DFT results

formula & space group & case & theory & remark & Fermi-contact hyperfine coupling a for silicon-29 [MHz] & ²⁹Si anisotropic HFCC A$_{aniso}$ (A∥ = A$_{iso}$ + 2A_aniso) [MHz] \\
\hline
α-quartz SiO$_{2}$ & - & carbon-carbon pair (C$_\text{O}$–C$_\text{Si}$), charge +1, spin 1/2, about C1 symmetry, nucleus: Si with 3 O at 1.60 to 1.62 Å and 1 C at 1.93 Å, 1.93 Å from the atom with the most spin & HSE06 & the isotropic part lacks core polarization & 43.1 & 1.70 \\
diamond cubic Si & Fd$\bar{3}$m, no. 227 & nitrogen-zinc pair (N$_\text{Si}$–Zn$_\text{Si}$), charge 0, spin 1/2, about Cs symmetry, nucleus: Si with 4 Si at 2.36 to 2.38 Å, 3.86 Å from the atom with the most spin, mean of 2 alike & PBEsol on HSE06 geometries & the isotropic part lacks core polarization & -8.99 & -3.53 \\
β-Si3N4 & P63/m & Al on Si's site, charge 0, spin 1/2, about Cs symmetry, nucleus: Si with 4 N at 1.73 to 1.74 Å, 3.36 Å from the atom with the most spin, mean of 4 alike & r2SCAN on HSE06 geometries & the isotropic part lacks core polarization & 5.44 & -0.46 \\
4H-SiC & - & nitrogen-vacancy pair (N$_\text{C}$–V$_\text{Si}$), 4H polytype, charge -2, spin 1/2, on the hexagonal site of C and the quasi-cubic site of Si, about C1 symmetry, nucleus: Si with 4 C at 1.83 to 1.90 Å, 1.83 Å from the atom with the most spin, the lower in isotropic coupling's size of 2 such & PBEsol on HSE06 geometries & the isotropic part lacks core polarization & 21.3 & 0.50 \\